Calculated properties

compound	case	method	remark	ΔG⦵ at 25 °C [kJ/mol]
aqueous conversion of [TiO(C2H6O2)(H2O)3]²⁺ (distorted octahedral, singlet, ligand bound by 2 alcohol OH, protonated at coordinated alcohol O ×2) to [Ti(C2H5O2)(OH)(H2O)3]²⁺ (octahedral, singlet, ligand bound by 1 alcohol O and 1 alcohol OH, protonated at coordinated alcohol O)	balanced by liquid water; ligand, in any protonation state: ethylene glycol	PBE0-D3(BJ)/SMD//B3LYP-D4 with no outer waters	not checked against measurements	-4.2
the aqueous conversion of [Ga(C6H15NO3)(H2O)5]³⁺ (octahedral, singlet, ligand bound by 1 alcohol O, protonated at alcohol O ×2 and amine N) to [Ga(C6H16NO3)(OH)(H2O)4]³⁺ (octahedral, singlet, ligand bound by 1 alcohol OH, protonated at alcohol O ×2, amine N and coordinated alcohol O)	balanced by liquid water; ligand, in any protonation state: triethanolamine	PBE0-D3(BJ)/SMD//B3LYP-D4 with no outer waters	not checked against measurements	12.6
aqueous conversion of [TaO(HPO4)(OH)3(H2O)]²⁻ (distorted octahedral, singlet, ligand bound by 1 phosphoryl O, protonated at phosphoryl O) to [TaO(PO4)(OH)2(H2O)]²⁻ (octahedral, singlet, ligand bound by 2 phosphoryl O)	balanced by liquid water; ligand, in any protonation state: phosphate	ωB97M-V/SMD//B3LYP-D4 with no outer waters	not checked against measurements	3.5
the aqueous conversion of [Ba(C5H7O2)(H2O)7]⁺ (capped square antiprismatic, singlet, ligand bound by 2 carbonyl O) to [Ba(C5H7O2)(H2O)6]⁺ (dodecahedral, singlet, ligand bound by 2 carbonyl O)	balanced by liquid water; ligand, in any protonation state: acetylacetonate	ωB97M-V/SMD//B3LYP-D4 with 12 explicit outer waters and a learned potential's vibrations	not checked against measurements; unsure by about 10 kJ/mol	21.0